compound & space group & case & method & result & lab value \\
\hline
LiI$_{3}$ & P$\bar{6}$2m, no. 189 & - & r2SCAN+D4 & D$_{calc}$ 4.13 g cm⁻³; E$_{hull}$ (compound itself excluded from the hull) 108 meV atom⁻¹; DOS(E$_{F}$) 0.14 per eV per atom & - \\
Ca$_{4}$NF$_{5}$ & Immm, no. 71 & - & r2SCAN+rVV10 & D$_{calc}$ 3.04 g cm⁻³; E$_{hull}$ (compound itself excluded from the hull) 44 meV atom⁻¹; energy of cohesion 5.26 eV atom⁻¹ & - \\
Hg$_{3}$TiGeF$_{10}$ & P2$_{1}$, no. 4 & - & r2SCAN meta-GGA & D$_{calc}$ 5.97 g cm⁻³; E$_{hull}$ (compound itself excluded from the hull) 7 meV atom⁻¹; energy of cohesion 3.73 eV atom⁻¹ & - \\
AuAlSi & F$\bar{4}$3m, no. 216 & - & r2SCAN+rVV10 & D$_{calc}$ 7.95 g cm⁻³; E$_{hull}$ (compound itself excluded from the hull) 143 meV atom⁻¹; energy of cohesion 4.24 eV atom⁻¹; DOS(E$_{F}$) 0.20 per eV per atom & - \\
RbCuSe & Cmcm, no. 63 & - & r2SCAN+rVV10 & D$_{calc}$ 3.97 g cm⁻³; E$_{hull}$ (compound itself excluded from the hull) -7 meV atom⁻¹; energy of cohesion 3.35 eV atom⁻¹ & - \\
YPt2Sn & P63/mmc & - & r2SCAN meta-GGA & D$_{calc}$ 12.31 g cm⁻³; E$_{hull}$ (compound itself excluded from the hull) -36 meV atom⁻¹; energy of cohesion 5.77 eV atom⁻¹; DOS(E$_{F}$) 0.44 per eV per atom & - \\
Zn$_{2}$NBr & Ima2, no. 46 & - & r2SCAN meta-GGA & D$_{calc}$ 5.14 g cm⁻³; energy of cohesion 2.74 eV atom⁻¹ & - \\
Na$_{2}$MgNi$_{3}$O$_{8}$ & C2/m, no. 12 & - & r2SCAN+U & D$_{calc}$ 4.08 g cm⁻³; E$_{hull}$ (compound itself excluded from the hull) 35 meV atom⁻¹ & - \\
Pb(BF$_{4}$)F & Cm, no. 8 & - & r2SCAN meta-GGA & D$_{calc}$ 5.28 g cm⁻³; E$_{hull}$ (compound itself excluded from the hull) 49 meV atom⁻¹; energy of cohesion 4.76 eV atom⁻¹ & - \\
RhBe$_{3}$Zn$_{2}$ & R3m, no. 160 & spin-paired calculation & r2SCAN meta-GGA & D$_{calc}$ 6.86 g cm⁻³; energy of cohesion 3.57 eV atom⁻¹; DOS(E$_{F}$) 0.273 per eV per atom & - \\
LaCoC2 & Amm2 & - & r2SCAN+rVV10 & D$_{calc}$ 6.83 g cm⁻³; E$_{hull}$ (compound itself excluded from the hull) 22 meV atom⁻¹; energy of cohesion 6.46 eV atom⁻¹; DOS(E$_{F}$) 0.30 per eV per atom & - \\
Zr4RuP & P4/mcc & - & r2SCAN meta-GGA & D$_{calc}$ 7.05 g cm⁻³; energy of cohesion 6.11 eV atom⁻¹; DOS(E$_{F}$) 1.074 per eV per atom & - \\
V$_{3}$RhH & Amm2, no. 38 & - & r2SCAN+rVV10 & D$_{calc}$ 7.58 g cm⁻³; E$_{hull}$ (compound itself excluded from the hull) 102 meV atom⁻¹; energy of cohesion 4.82 eV atom⁻¹; DOS(E$_{F}$) 0.58 per eV per atom & - \\
Cu6P2S & Immm & - & r2SCAN meta-GGA & D$_{calc}$ 6.36 g cm⁻³; E$_{hull}$ (compound itself excluded from the hull) 27 meV atom⁻¹; energy of cohesion 3.81 eV atom⁻¹; DOS(E$_{F}$) 0.37 per eV per atom & - \\
La$_{6}$Ge$_{2}$I$_{5}$Br$_{2}$ & C2/m, no. 12 & - & r2SCAN+rVV10 & D$_{calc}$ 5.31 g cm⁻³; E$_{hull}$ (compound itself excluded from the hull) 23 meV atom⁻¹; energy of cohesion 4.53 eV atom⁻¹; DOS(E$_{F}$) 0.34 per eV per atom & - \\
KNaSn4 & F-43m & - & r2SCAN meta-GGA & D$_{calc}$ 4.94 g cm⁻³; E$_{hull}$ (compound itself excluded from the hull) 80 meV atom⁻¹; energy of cohesion 2.64 eV atom⁻¹; DOS(E$_{F}$) 0.35 per eV per atom & - \\
MgPb$_{2}$P$_{2}$ & R$\bar{3}$m, no. 166 & - & r2SCAN meta-GGA & D$_{calc}$ 6.49 g cm⁻³; E$_{hull}$ (compound itself excluded from the hull) 59 meV atom⁻¹; energy of cohesion 3.09 eV atom⁻¹; DOS(E$_{F}$) 0.15 per eV per atom & - \\
Dy$_{2}$Sc$_{3}$S$_{6}$ & P$\bar{3}$1c, no. 163 & - & r2SCAN meta-GGA & D$_{calc}$ 4.62 g cm⁻³; E$_{hull}$ (compound itself excluded from the hull) 84 meV atom⁻¹; DOS(E$_{F}$) 0.34 per eV per atom & - \\
NaCu$_{2}$O$_{3}$ & Pmmn, no. 59 & - & r2SCAN meta-GGA & D$_{calc}$ 4.60 g cm⁻³; energy of cohesion 3.86 eV atom⁻¹; DOS(E$_{F}$) 0.278 per eV per atom & - \\
CaRhSi$_{2}$ & P2$_{1}$/m, no. 11 & - & DFT (PBEsol) & D$_{calc}$ 4.66 g cm⁻³; DOS(E$_{F}$) 0.31 per eV per atom & - \\
ScRh3H4 & Pm-3m & - & r2SCAN meta-GGA & D$_{calc}$ 8.80 g cm⁻³; E$_{hull}$ (compound itself excluded from the hull) 17 meV atom⁻¹; energy of cohesion 4.09 eV atom⁻¹; DOS(E$_{F}$) 0.35 per eV per atom & - \\
BaTeI & P2$_{1}$/c, no. 14 & - & r2SCAN+rVV10 & D$_{calc}$ 5.51 g cm⁻³; E$_{hull}$ (compound itself excluded from the hull) -18 meV atom⁻¹; energy of cohesion 3.84 eV atom⁻¹ & - \\
Sc$_{2}$ZrIn & P4/mmm, no. 123 & - & r2SCAN meta-GGA & D$_{calc}$ 5.34 g cm⁻³; energy of cohesion 4.35 eV atom⁻¹; DOS(E$_{F}$) 0.677 per eV per atom & - \\
LaCuIn & P$\bar{6}$2m, no. 189 & - & r2SCAN meta-GGA & D$_{calc}$ 7.47 g cm⁻³; E$_{hull}$ (compound itself excluded from the hull) -7 meV atom⁻¹; energy of cohesion 3.87 eV atom⁻¹; DOS(E$_{F}$) 0.55 per eV per atom & - \\
LiY2Si2 & P4/mbm & - & DFT (PBE) & D$_{calc}$ 3.73 g cm⁻³; E$_{hull}$ (compound itself excluded from the hull) 48 meV atom⁻¹; energy of cohesion 4.49 eV atom⁻¹; DOS(E$_{F}$) 0.63 per eV per atom & - \\
monoclinic MoO$_{2}$ & - & - & r2SCAN meta-GGA & D$_{calc}$ 6.50 g cm⁻³; energy of cohesion 5.84 eV atom⁻¹; DOS(E$_{F}$) 0.197 per eV per atom & density 6.47 g/cm³ (given as specific gravity), cohesive energy 6.03 eV per atom (heats of formation) \\
LiAg(CO3)2 & P-1 & - & r2SCAN+D4 & D$_{calc}$ 3.88 g cm⁻³; E$_{hull}$ (compound itself excluded from the hull) 28 meV atom⁻¹ & - \\
Sr$_{2}$Ag & I4/mmm, no. 139 & - & vdW-DF-cx & D$_{calc}$ 4.38 g cm⁻³; DOS(E$_{F}$) 0.97 per eV per atom & - \\
CaMg$_{3}$Hg$_{4}$ & Im$\bar{3}$m, no. 229 & - & r2SCAN meta-GGA & D$_{calc}$ 8.57 g cm⁻³; E$_{hull}$ (compound itself excluded from the hull) 47 meV atom⁻¹; energy of cohesion 1.43 eV atom⁻¹; DOS(E$_{F}$) 0.42 per eV per atom & - \\
TmAu$_{2}$ & I4/mmm, no. 139 & - & r2SCAN meta-GGA & D$_{calc}$ 15.56 g cm⁻³; DOS(E$_{F}$) 0.31 per eV per atom & - \\
MgPdAl$_{2}$ & Cmcm, no. 63 & spin-paired calculation & r2SCAN meta-GGA & D$_{calc}$ 4.46 g cm⁻³; DOS(E$_{F}$) 0.283 per eV per atom & - \\
InCl & Fm$\bar{3}$m, no. 225 & - & r2SCAN+rVV10 & D$_{calc}$ 3.96 g cm⁻³; energy of cohesion 2.89 eV atom⁻¹ & InCl (P213): density 4.2 g/cm³, cohesive energy 2.95 eV per atom \\